Relaxed structures from a DFT study of an O vacancy near the interface of SiO2 on the polar faces of Al0.25Ga0.75N

They can include metastable forms and reference structures, such as a clean host or a free molecule. Learned potentials proposed many of the starting structures, and made any amorphous part.

A periodic cell (Al20Ga59H6N75O72Si33, charge -1, net moment 1 μB), relaxed in HSE06:
265
Lattice="11.4786 0 0 -0.4415 11.4701 0 0.8757 -0.6175 24.9292" pbc="T T T"
N 2.279 8.836 0.43
N 8.472 7.18 0.488
N 4.596 11.056 0.578
N 9.376 4.156 0.666
N 6.218 4.889 0.729
N 3.273 5.712 0.701
N 0.137 6.442 0.684
N 5.403 7.925 0.674
N 1.009 3.39 0.832
N 10.731 9.559 0.824
N 7.754 10.316 0.83
N 1.851 0.409 0.855
N 10.345 1.136 0.916
N 7.195 1.901 0.855
N 4.106 2.693 0.945
Ga 8.004 5.405 1.241
Ga 1.897 7.027 1.247
Ga 10.271 7.709 1.22
Ga 4.07 9.292 1.204
Ga 6.765 0.082 1.339
Ga 3.716 0.845 1.301
Ga 11.129 4.695 1.321
Ga 7.193 8.508 1.3
Al 1.026 10.059 1.266
Al 0.565 1.653 1.445
Ga 8.981 2.393 1.39
Ga 2.76 3.972 1.414
Al 4.995 6.167 1.363
Al 9.46 10.853 1.412
Ga 5.881 3.168 1.49
N 8 5.444 3.221
N 1.942 7.008 3.226
N 10.241 7.714 3.189
N 7.125 8.48 3.238
N 4.075 9.222 3.196
N 1.07 9.978 3.175
N 6.738 0.088 3.281
N 3.695 0.853 3.267
N 0.595 1.645 3.302
N 8.937 2.406 3.325
N 2.776 3.996 3.342
N 11.136 4.688 3.26
N 4.975 6.213 3.258
N 9.409 10.793 3.279
N 5.875 3.204 3.396
Al 5.388 7.983 3.85
Ga 10.746 9.497 3.833
Ga 1.917 0.325 3.855
Ga 10.287 1.124 3.899
Ga 4.089 2.653 3.935
Ga 0.998 3.439 3.929
Ga 9.359 4.208 3.907
Al 6.286 4.971 3.911
Al 3.229 5.747 3.894
Ga 0.134 6.478 3.855
Ga 8.479 7.216 3.874
Al 2.351 8.753 3.857
Ga 7.623 10.272 3.891
Ga 4.538 11.016 3.902
Ga 7.175 1.872 3.952
N 1.897 0.337 5.792
N 10.272 1.115 5.823
N 9.403 4.213 5.845
N 6.286 4.964 5.802
N 3.196 5.752 5.789
N 0.151 6.447 5.818
N 8.478 7.234 5.816
N 5.372 8.017 5.752
N 2.365 8.731 5.769
N 10.726 9.506 5.768
N 7.573 10.305 5.835
N 7.149 1.837 5.88
N 4.076 2.645 5.869
N 0.959 3.448 5.853
N 4.553 11.002 5.86
Ga 0.569 1.623 6.432
Ga 8.939 2.398 6.436
Ga 2.746 3.959 6.445
Al 11.142 4.696 6.437
Al 1.892 6.982 6.405
Ga 10.26 7.733 6.422
Al 4.095 9.243 6.428
Ga 1.011 10.018 6.413
Ga 9.383 10.781 6.403
Al 6.721 0.085 6.461
Ga 3.654 0.836 6.463
Ga 5.857 3.18 6.488
Ga 8.04 5.454 6.507
Ga 4.971 6.239 6.491
Ga 7.133 8.501 6.466
N 6.707 0.111 8.348
N 8.927 2.389 8.347
N 11.133 4.666 8.315
N 1.891 6.963 8.297
N 10.223 7.747 8.349
N 4.126 9.214 8.329
N 1 10.073 8.349
N 9.371 10.773 8.319
N 3.617 0.875 8.415
N 0.588 1.585 8.36
N 5.824 3.215 8.439
N 2.78 3.919 8.377
N 7.09 8.47 8.416
N 7.992 5.422 8.454
N 5.018 6.229 8.474
Ga 10.25 1.097 8.929
Al 4.076 2.67 8.94
Ga 0.082 6.468 8.912
Ga 2.32 8.773 8.934
Al 1.866 0.34 8.975
Ga 7.177 1.901 9.032
Ga 0.992 3.394 8.996
Ga 9.375 4.149 9.029
Ga 3.226 5.694 9.034
Ga 10.701 9.527 9.008
Ga 7.602 10.277 8.961
Ga 4.517 11.012 8.989
Al 6.277 4.942 9.138
Ga 8.468 7.225 9.072
Al 5.381 7.994 9.119
N 10.246 1.11 10.822
N 4.056 2.681 10.792
N 11.596 6.5 10.825
N 2.297 8.722 10.848
N 1.862 0.376 10.872
N 0.961 3.337 10.927
N 10.661 9.549 10.933
N 7.6 10.295 10.865
N 7.242 1.902 10.979
N 9.402 4.081 10.953
N 3.155 5.728 11.02
N 8.476 7.213 11.003
N 4.464 10.988 10.973
N 6.273 4.92 11.098
N 5.328 8.047 11.074
Al 1.831 6.992 11.196
Ga 3.642 0.905 11.265
Ga 6.707 0.106 11.495
Al 0.505 1.563 11.454
Ga 11.176 4.695 11.492
Ga 9.347 10.821 11.479
Al 9.019 2.332 11.634
Ga 5.799 3.068 11.601
Ga 2.711 3.879 11.642
Ga 7.177 8.534 11.629
Ga 8.127 5.4 11.667
Ga 10.268 7.758 11.67
Al 3.923 9.258 11.664
Ga 0.965 10.033 11.7
Ga 4.936 6.226 11.791
O 11.669 1.174 13.105
O 5.258 2.156 13.127
H 2.767 3.752 13.165
O 11.392 5.206 13.219
H 10.453 7.849 13.192
O 6.843 -0.127 13.261
O 3.171 9.248 13.253
O 8.703 5.275 13.386
O 7.557 8.925 13.385
O 9.031 11.133 13.541
O 4.953 6.203 13.63
Si 10.166 1.286 13.723
Si 7.505 10.423 13.953
Si 10.107 5.303 14.171
Si 5.339 2.343 14.719
O 6.447 3.534 14.937
Si 3.21 9.188 14.868
Si 4.282 6.296 15.089
O 3.831 2.653 15.235
O 10.236 4.057 15.192
O 3.116 5.16 15.224
O 10.125 6.595 15.183
O 4.391 10.213 15.192
O 10.507 1.539 15.309
O 3.512 7.685 15.305
O 7.048 10.5 15.51
O 5.847 1.111 15.629
O 1.228 3.178 15.615
Si 2.755 3.7 15.816
O 1.883 9.537 15.777
Si 11.124 2.933 15.905
Si 5.552 11.01 15.939
O 7.898 5.525 16.052
Si 7.262 4.022 16.236
O 5.309 6.283 16.378
Si 9.045 6.666 16.364
O 8.674 8.246 16.605
O 10.928 9.684 16.714
O 8.307 2.92 16.782
Si 1.006 9.408 17.136
O 2.99 3.8 17.396
O 6.172 4.111 17.44
Si 9.491 9.39 17.424
O 10.787 2.987 17.506
O 5.271 10.678 17.485
Si 5.76 5.631 17.802
O 9.624 6.214 17.81
O 8.585 10.704 17.754
O 1.106 7.969 17.938
Si 9.268 2.91 18.093
O 1.506 10.556 18.199
O 7.065 6.214 18.625
Si 3.189 4.618 18.748
O 4.486 5.595 18.781
O 9.916 8.893 18.913
Si 5.544 -0.382 19.023
O 9.108 1.564 18.953
O 1.914 5.582 18.968
Si 8.603 5.742 18.977
Si 8.574 0.057 19.099
O 8.818 4.135 19.072
O 4.566 0.91 19.154
Si 1.471 7.102 19.277
O 7.017 0.092 19.447
Si 1.767 -0.366 19.719
O 3.422 3.441 19.816
O 4.583 9.763 19.834
O 2.149 1.189 19.927
O 2.718 7.853 19.979
Si 3.624 1.869 20.077
Si 10.056 9.822 20.235
O 11.288 10.848 20.174
O 11.71 6.896 20.331
O 9.058 6.447 20.352
O 8.776 10.774 20.383
Si 3.366 9.139 20.71
O 2.248 10.3 20.771
Si 10.317 7.118 21.11
O 10.183 8.707 21.375
O 4.336 1.911 21.522
O 5.761 -0.25 22.114
O 3.663 8.677 22.248
Si 5.231 1.168 22.611
O 10.175 6.474 22.63
O 5.35 4.2 23.212
O 1.572 7.308 23.225
O 6.16 8.632 23.156
O 11.485 4.255 23.278
O 2.752 4.711 23.324
O 6.426 1.944 23.384
O 10.183 1.918 23.366
O 8.773 4.105 23.362
O 7.412 6.261 23.387
O 1.529 0.873 23.492
O 4.684 6.609 23.528
O 8.734 8.334 23.544
Si 2.7 8.385 23.537
Ga 6.002 10.365 23.532
O 8.184 -0.564 23.568
O 10.316 10.355 23.632
O 4.104 0.667 23.743
Ga 7.012 3.723 23.716
Ga 1.183 5.57 23.662
Si 8.966 6.754 23.679
O 1.999 9.865 23.653
Si 10.197 3.461 23.781
Si 4.201 5.079 23.83
Si 6.154 7.23 23.829
Ga 11.262 0.597 23.869
Si 2.698 -0.056 24.029
Si 8.845 9.856 23.995
H 1.913 2.754 24.739
H 11.554 9.038 24.734
H 8.027 1.255 24.761
H 5.077 2.116 24.863

A periodic cell (Al40Ga118H12N150O145Si66, charge +2), relaxed in HSE06:
531
Lattice="11.0371 11.4701 0 -11.9201 11.4701 0 0.8757 -0.6175 24.9292" pbc="T T T"
N -2.971 7.191 0.467
N -9.175 8.835 0.46
N 2.299 8.842 0.457
N -3.433 18.647 0.512
N -6.849 11.067 0.598
N 4.623 11.067 0.609
N -2.07 4.16 0.688
N 3.294 5.717 0.737
N 0.166 6.448 0.724
N -6.047 7.934 0.693
N 5.418 7.935 0.707
N -2.518 15.626 0.718
N 5.805 16.366 0.749
N 2.857 17.186 0.734
N -0.28 17.911 0.73
N -3.687 10.324 0.85
N -5.685 16.363 0.771
N -1.107 1.132 0.937
N 1.037 3.393 0.864
N -0.716 9.574 0.861
N 7.782 10.32 0.859
N -10.037 11.881 0.881
N 1.444 11.886 0.887
N -4.693 13.377 0.896
N 6.786 13.374 0.88
N 0.593 14.862 0.881
N -1.165 21.032 0.856
N -1.547 12.604 0.956
N -7.785 14.164 0.967
N 3.696 14.166 0.978
Ga -3.442 5.417 1.236
Ga -1.177 7.72 1.234
Ga -7.38 9.302 1.214
Ga 4.092 9.303 1.229
Ga -1.629 19.182 1.241
Ga -0.32 4.699 1.348
Ga 1.925 7.037 1.279
Ga -4.251 8.513 1.301
Ga 7.214 8.514 1.321
Al -10.425 10.063 1.288
Al 1.06 10.066 1.298
Ga -8.174 12.318 1.319
Ga 3.307 12.319 1.335
Ga -3.896 16.877 1.269
Ga 1.483 18.503 1.274
Ga -2.463 2.396 1.409
Ga 2.789 3.974 1.439
Al 5.016 6.176 1.393
Al 9.486 10.855 1.443
Ga -5.124 11.554 1.359
Ga 6.353 11.555 1.364
Ga -2.906 13.862 1.433
Ga 2.349 15.445 1.441
Ga -0.766 16.167 1.363
Al 4.584 17.645 1.375
Al 0.593 1.653 1.463
Al -1.989 10.858 1.455
Al 0.152 13.122 1.481
Ga -6.014 14.64 1.521
Ga 5.475 14.644 1.505
N -3.438 5.456 3.232
N -1.2 7.728 3.219
N -7.369 9.232 3.221
N 4.106 9.231 3.235
N 1.104 9.989 3.221
N -1.649 19.194 3.221
N 0.661 21.456 3.208
N 0.629 1.647 3.328
N -0.305 4.695 3.293
N 5.003 6.224 3.297
N 1.974 7.019 3.267
N -4.314 8.49 3.255
N 7.155 8.487 3.272
N -2.032 10.802 3.334
N 9.443 10.797 3.317
N -5.142 11.563 3.317
N 6.331 11.56 3.316
N -8.192 12.329 3.294
N 3.285 12.324 3.309
N -0.751 16.161 3.317
N -3.888 16.921 3.264
N 4.569 17.693 3.277
N 1.532 18.488 3.263
N 2.81 4.002 3.376
N 0.184 13.113 3.351
N -2.943 13.875 3.384
N 8.535 13.879 3.353
N -6.011 14.677 3.436
N 5.473 14.679 3.418
N 2.366 15.469 3.38
Ga 1.031 3.439 3.949
Ga -2.085 4.214 3.919
Al 3.259 5.755 3.922
Ga 0.17 6.485 3.877
Ga -2.961 7.224 3.884
Al -6.053 7.994 3.854
Al 5.419 7.994 3.881
Al 2.387 8.761 3.894
Ga -0.693 9.503 3.872
Ga -3.818 10.275 3.918
Ga 7.66 10.276 3.921
Ga -6.907 11.024 3.914
Ga 4.575 11.018 3.931
Ga -9.968 11.801 3.876
Ga 1.512 11.799 3.894
Ga 9.884 12.596 3.926
Ga 3.689 14.125 3.947
Ga -2.534 15.684 3.939
Al -5.607 16.452 3.931
Al 5.885 16.45 3.911
Al 2.825 17.227 3.902
Ga -0.276 17.963 3.871
Ga -3.41 18.699 3.897
Al 1.946 20.235 3.881
Ga -1.138 20.975 3.86
Ga -1.593 12.597 3.954
Ga -4.711 13.346 3.982
Ga 6.773 13.345 3.968
Ga -7.803 14.127 3.956
Ga 0.592 14.907 3.959
N 3.227 5.765 5.83
N -2.954 7.248 5.838
N -6.062 8.034 5.77
N 5.408 8.033 5.799
N 2.402 8.744 5.822
N -0.704 9.519 5.83
N -9.976 11.814 5.827
N 5.889 16.445 5.809
N -5.605 16.45 5.83
N 2.797 17.235 5.805
N -0.256 17.935 5.849
N 1.967 20.217 5.813
N -1.147 20.986 5.81
N 0.998 3.446 5.882
N -2.034 4.217 5.868
N 0.192 6.457 5.856
N -3.852 10.315 5.887
N 7.623 10.309 5.881
N -6.88 11.015 5.883
N 4.595 11.005 5.903
N 1.495 11.815 5.853
N -1.596 12.591 5.917
N 9.882 12.583 5.863
N -4.726 13.318 5.932
N 6.754 13.309 5.905
N -7.809 14.121 5.902
N 3.681 14.115 5.889
N 0.557 14.91 5.908
N -2.487 15.686 5.901
N -3.402 18.724 5.853
Al -0.293 4.699 6.447
Al 1.927 6.995 6.442
Ga -1.175 7.736 6.447
Al -7.331 9.264 6.441
Ga 9.432 10.784 6.445
Ga 8.546 13.868 6.447
Ga 2.364 15.438 6.426
Al -0.736 16.186 6.428
Al 1.49 18.461 6.406
Ga 0.61 21.509 6.443
Ga 0.619 1.624 6.466
Ga 2.778 3.966 6.461
Ga -3.394 5.463 6.502
Ga 5.001 6.257 6.513
Ga -4.303 8.502 6.476
Ga 7.169 8.513 6.503
Al 4.131 9.255 6.477
Ga 1.064 10.026 6.462
Ga -2.049 10.776 6.455
Al -5.164 11.558 6.474
Al 6.325 11.557 6.483
Ga -8.22 12.31 6.487
Ga 3.265 12.311 6.486
Ga 0.189 13.09 6.492
Ga -2.945 13.874 6.472
Ga -6.036 14.668 6.488
Ga 5.466 14.658 6.479
Ga -3.856 16.952 6.51
Ga 4.579 17.722 6.479
Ga -1.624 19.225 6.454
N -0.292 4.667 8.332
N -0.736 16.169 8.314
N 1.495 18.436 8.314
N 0.657 1.576 8.411
N 2.812 3.93 8.4
N 1.926 6.988 8.355
N -1.208 7.763 8.391
N -4.346 8.478 8.443
N -7.289 9.246 8.362
N 4.15 9.232 8.403
N 1.064 10.095 8.425
N -2.049 10.777 8.427
N 9.44 10.767 8.384
N -5.173 11.58 8.376
N 6.318 11.575 8.38
N 3.228 12.354 8.449
N -2.95 13.858 8.446
N 8.542 13.852 8.367
N 5.431 14.695 8.437
N 2.398 15.401 8.363
N -1.658 19.25 8.408
N 0.618 21.566 8.409
N -3.438 5.443 8.455
N -6.406 6.248 8.477
N 5.051 6.251 8.512
N 7.126 8.481 8.474
N -8.237 12.349 8.456
N 0.215 13.049 8.52
N -6.063 14.705 8.455
N -3.902 16.928 8.47
Ga 0.117 6.459 8.935
Ga -1.614 12.569 8.93
Al 3.687 14.145 8.931
Al -7.816 14.151 8.949
Ga 0.625 14.935 8.947
Ga -0.319 17.972 8.914
Ga 1.944 20.246 8.879
Ga 1.034 3.39 9.023
Ga -2.059 4.162 9.001
Ga 3.262 5.7 9.047
Ga 2.356 8.78 9.014
Ga -3.862 10.271 8.97
Ga 7.66 10.284 8.996
Ga 4.568 11.04 9.036
Al -9.965 11.834 9.041
Ga 9.874 12.57 8.961
Ga -4.769 13.368 8.999
Ga 6.776 13.375 9.008
Ga -2.502 15.694 8.956
Ga 2.854 17.167 9.003
Ga -2.968 7.234 9.086
Al -6.056 8.004 9.127
Ga -0.682 9.505 9.053
Ga -6.91 11.039 9.057
Al 1.55 11.791 9.074
Al -5.616 16.434 9.144
Al 5.889 16.419 9.115
Ga -3.416 18.72 9.119
Ga -1.144 21.013 9.077
Al 5.41 8.014 9.164
N -7.835 14.189 10.791
N 3.647 14.2 10.769
N -0.277 17.993 10.844
N 1.927 20.17 10.8
N -2.041 4.097 10.913
N 0.135 6.485 10.856
N -3.83 10.296 10.891
N 7.697 10.283 10.911
N 9.871 12.578 10.864
N 0.583 14.872 10.893
N -2.467 15.614 10.881
N 1.001 3.305 10.966
N 3.18 5.747 11.032
N -2.967 7.243 11.028
N 2.261 8.753 10.975
N -0.691 9.566 11.011
N 4.527 11.032 11.013
N -9.92 11.842 10.989
N -1.602 12.63 11.045
N -4.682 13.38 10.983
N 6.823 13.375 10.959
N 2.776 17.204 10.991
N -6.141 8.071 11.114
N 5.328 8.086 11.147
N -6.899 11.019 11.102
N 1.527 11.868 11.081
N -5.618 16.402 11.118
N 5.886 16.396 11.078
Al 1.454 18.443 11.121
N -3.391 18.69 11.078
N -1.094 21.035 11.085
Al 1.843 6.983 11.212
Al 0.183 13.123 11.161
Al -2.944 13.897 11.225
Ga -2.072 10.787 11.32
Ga -0.698 16.199 11.446
Al 0.56 1.537 11.535
Ga -0.277 4.663 11.498
Ga 9.434 10.829 11.536
Ga 6.355 11.575 11.51
Ga -8.126 12.456 11.497
Ga 3.388 12.482 11.534
Al 8.592 13.83 11.532
Ga 5.399 14.548 11.543
Ga 2.735 3.904 11.648
Ga -3.306 5.399 11.646
Al -7.545 9.307 11.626
Ga -10.304 10.036 11.578
Ga -6.124 14.563 11.587
Ga 2.346 15.392 11.626
Ga -1.172 7.731 11.702
Ga -4.282 8.531 11.664
Ga 7.203 8.546 11.683
Al 3.92 9.352 11.687
Ga -5.084 11.585 11.664
Ga -3.782 16.873 11.69
Ga 4.945 6.241 11.815
Ga 4.551 17.684 11.767
Ga -1.59 19.216 11.759
Ga 1.011 10.109 11.899
O -6.792 13.363 13.021
O 4.644 13.428 13
O -8.933 9.654 13.068
H 2.307 15.22 13.145
O 0.265 0.969 13.158
H 2.844 3.775 13.166
O -0.034 5.098 13.239
H -0.962 7.85 13.222
O 2.924 9.713 13.204
O 8.886 13.599 13.223
O -0.54 16.519 13.2
O -2.719 5.283 13.349
O 6.515 11.379 13.277
O -4.283 11.598 13.306
H -1.401 19.235 13.289
O -4.092 8.929 13.431
O 7.564 8.911 13.443
O -3.247 16.372 13.359
O 4.96 6.119 13.647
O 0.153 10.626 13.585
O 4.56 17.504 13.588
O 9.122 11.036 13.66
Si 9.88 12.552 13.921
Si 7.547 10.409 14.009
Si -1.826 16.327 14.128
Si -1.335 5.198 14.16
Si -3.905 10.314 14.217
O -2.31 10.512 14.623
Si -6.732 13.714 14.626
Si 4.825 13.698 14.611
O 2.93 19.21 14.627
Si -8.571 9.274 14.65
O -1.672 14.804 14.733
O 6.03 14.806 14.729
O -5.616 14.909 14.724
O 3.216 7.642 14.837
Si 3.161 9.238 14.755
O -7.31 10.253 14.815
Si -0.77 10.929 14.842
Si 3.746 17.837 14.934
Si 4.14 6.316 15.02
O 4.594 9.856 15.064
O -8.221 14.094 15.109
O 3.385 14.208 15.126
O -1.301 3.957 15.189
O 3.03 5.146 15.229
O -1.292 6.495 15.171
O 2.598 16.713 15.216
O -1.779 17.519 15.24
O -0.632 12.436 15.404
O -0.847 1.42 15.466
O 5.167 12.417 15.513
O 0.812 14.64 15.513
O -4.817 10.313 15.556
O 7.056 10.525 15.551
O -6.243 12.503 15.562
O 1.163 3.188 15.679
Si 2.695 3.68 15.814
O 2.003 9.68 15.834
Si -0.671 14.049 15.755
Si 2.308 15.217 15.766
O 1.359 20.923 15.801
O -3.655 5.521 15.866
Si -6.28 10.922 15.857
Si 5.503 10.89 15.893
O -4.217 17.024 15.871
Si -0.4 2.907 15.991
Si -4.836 15.512 16.018
Si 6.732 15.481 16.036
O -6.364 6.568 16.283
Si -2.458 6.583 16.261
O -0.513 9.875 16.314
Si -2.934 17.986 16.258
O 5.06 6.468 16.386
O 8.768 8.138 16.388
O -2.734 8.209 16.439
O -3.739 14.461 16.554
O 7.717 14.413 16.737
O -1.02 21.123 16.715
Si 1.052 9.479 17.117
O 5.505 15.704 17.073
Si -2.005 9.433 17.171
O -5.97 15.628 17.167
Si 0.508 20.828 17.191
Si 9.447 9.286 17.347
O -6.832 10.575 17.322
O -1.261 14.282 17.26
O 2.484 15.238 17.348
O 3.007 3.718 17.378
O 5.052 10.609 17.404
O -2.934 10.71 17.43
O -0.833 3.022 17.555
Si 5.174 17.196 17.605
Si 5.608 5.647 17.71
O -1.982 6.141 17.736
O 8.534 10.596 17.669
O -2.442 17.591 17.739
O 1.043 8.008 17.801
Si -2.786 14.337 17.864
O 0.608 19.382 17.956
Si -2.378 2.893 18.065
O -9.998 10.508 18.221
O 1.314 10.632 18.208
O -4.535 6.218 18.443
O 6.951 6.123 18.534
O -1.34 9.103 18.601
O 3.953 17.083 18.64
Si 3.096 4.568 18.728
O -3.04 12.977 18.673
Si 2.694 16.063 18.701
O 4.406 5.524 18.771
O 1.823 5.578 18.82
Si -3.514 11.46 18.782
O 8.513 12.97 18.84
O -2.125 20.236 18.843
Si -3.037 5.71 18.892
Si -6.642 11.007 18.874
O -3.199 15.503 18.919
Si -3.439 17.114 18.913
O -2.875 4.102 19.043
Si 4.981 11.034 18.956
O -5.081 11.362 18.975
Si 8.045 11.439 18.992
O 1.396 16.984 18.961
O -7.474 12.371 19.148
O 4.05 12.354 19.113
Si 1.367 7.087 19.168
O 6.482 11.445 19.303
Si 0.949 18.498 19.299
O 3.238 3.406 19.829
O -7.044 9.726 19.796
O 4.447 9.739 19.791
Si -10.246 11.031 19.752
Si 1.214 11.151 19.775
O 2.994 14.901 19.765
O 2.594 7.835 19.891
O 2.05 1.113 19.998
Si -1.494 9.883 20.046
O 1.679 12.674 19.985
O 2.189 19.237 20.021
O -2.867 10.702 20.05
O 11.181 10.726 20.106
Si -8.41 13.308 20.109
Si 3.174 13.335 20.077
O -2.571 6.46 20.234
O 0.086 6.907 20.162
Si 9.932 9.719 20.162
O -0.32 10.965 20.215
O 8.675 10.704 20.287
O -2.957 17.772 20.299
O -0.316 18.294 20.31
Si -8.212 9.072 20.726
Si 3.25 9.093 20.675
O 2.104 10.235 20.746
O -9.354 10.208 20.811
Si -1.297 7.117 20.983
O -1.478 8.718 21.132
Si -1.725 18.492 21.072
O -1.908 20.083 21.309
O -7.624 13.372 21.516
O 3.927 13.379 21.495
O -6.118 11.245 22.087
O 5.322 11.217 22.125
O 3.6 8.612 22.184
O -7.835 8.646 22.25
O -1.377 6.503 22.504
Si -6.69 12.645 22.598
Si 4.81 12.648 22.612
O -1.826 17.892 22.601
O 5.363 4.226 23.237
O 6.125 8.643 23.185
O -5.327 8.653 23.184
O 4.925 15.673 23.239
O -0.01 4.319 23.288
O 1.545 7.329 23.271
O -0.432 15.738 23.321
O 1.124 18.774 23.272
O -1.252 1.932 23.383
O -2.688 4.117 23.39
O 2.761 4.713 23.359
O -4.063 6.281 23.389
O 7.391 6.26 23.42
O -5.505 13.431 23.38
O -1.719 13.389 23.416
O 6.012 13.418 23.38
O -3.139 15.574 23.424
O 2.328 16.174 23.361
O 1.553 0.869 23.523
O -2.717 8.355 23.536
Si 2.711 8.379 23.546
Ga -5.45 10.396 23.526
Ga 6.023 10.381 23.549
O 1.112 12.35 23.532
O 4.665 6.63 23.57
Si -2.506 6.769 23.649
O 8.731 8.324 23.587
O 10.336 10.345 23.635
O -1.127 10.356 23.63
O -3.704 10.921 23.586
O 7.766 10.903 23.592
O 4.251 18.086 23.559
Si 2.266 19.842 23.567
Ga 1.204 5.582 23.699
O -9.459 9.856 23.692
O 2.07 9.884 23.664
O -7.787 12.114 23.745
Ga -4.905 15.198 23.744
Ga 6.589 15.192 23.728
Ga 0.763 17.032 23.703
Si -2.971 18.209 23.702
Si -1.259 3.474 23.8
Si -5.317 7.246 23.845
O 3.683 12.179 23.755
Si -1.709 14.932 23.828
Ga -0.196 0.589 23.884
Si 4.208 5.089 23.864
Si 6.144 7.242 23.861
Ga -0.632 12.068 23.901
Si 3.777 16.551 23.859
Si -2.6 9.869 24.009
Si 8.867 9.851 24.018
Si -9.197 11.408 24.052
Si 2.294 11.431 24.059
H 1.944 2.756 24.769
H 0.103 9.06 24.771
H -3.846 12.735 24.801
H 7.621 12.723 24.786
H 1.492 14.224 24.787
H -0.343 20.513 24.766
H -6.807 13.585 24.884
H 4.654 13.581 24.894
